Simulation summary

According to DFT-PBEsol, the (100) surface of VFe (I4/mcm) has a γ$_{surf}$ of 2.71 J m-2.